Calculated properties

Fe3Si (Fm-3m), (110) surface, 5.9 Å film; DFT (r2SCAN); net magnetic moment μ 1.87 Bohr magnetons per atom
(111)-oriented AuCu3-type ScIn3 surface, 5.1 Å film; DFT (r2SCAN) (remark: doubtful); density of states within about 0.2 eV of the Fermi energy 0.902 states/eV per atom
Pt2Se3Te (P3m1, trigonal), freestanding sheet, 1 layer; DFT (LDA) (remark: doubtful: it includes the strain energy of another functional's geometry); heat of formation -0.33 eV atom⁻¹
CsIO3 (R3m), N substituting for O, 1 in 27; DFT (r2SCAN); net spin magnetization integrated over the cell 1 Bohr magnetons; highest spin magnetic moment among all atomic sites 0.631 Bohr magnetons
SnGeO4 (Cmmm, orthorhombic), Al dopant on a Ge site, 1 in 4; DFT-PBE; cell length a 6.538 angstrom; lattice constant b 6.631 angstrom; unit cell dimension c 3.084 angstrom; avg. dopant–NN distance (6 neighbors) 1.950 angstrom; ΔV/V (per-atom volumes) -0.112 %
(11-20)-oriented LiCuPb surface (P63/mmc, hexagonal), 7.0 Å film; DFT (r2SCAN); density of states within about 0.2 eV of the Fermi energy 0.385 states/eV per atom
(11-20)-oriented PbCdSSe surface (R3m, rhombohedral), 4.2 Å film; BLYP; ionization energy 4.99 eV
BAs (Fmm2), sheet, 4 layers; rVV10 (remark: doubtful); out-of-plane distance between the outermost atoms 11.71 angstrom; mean interlayer d-spacing 3.901 angstrom
Al4P3As (R3m, rhombohedral); DFT-PBE; bulk modulus 79 GPa
(001)-oriented CuAuSn surface (I4/mmm, tetragonal), 19.2 Å film; DFT-PBE; calculated band gap 0.00 eV
CoNi3Si8 (Pm-3m); DFT-PBEsol; cell length a 5.354 angstrom
CaAl2Si2, thin film exposing the (11-20) face, about 8 Å thick; DFT-PBEsol; ionization energy 3.92 eV